Crystal	Symmetry	Method	Remark	Enthalpy of mixing ΔH_mix from the F-43m end members ZrFeNi4 and ZrFePd4 [meV/atom]
ZrFeNiPd3	R3m, No. 160	r²SCAN-L	doubtful: it includes the strain energy of another functional's geometry	-4.605
ZrFeNi2Pd2	Imm2, No. 44	LAK	doubtful: it includes the strain energy of another functional's geometry	2.837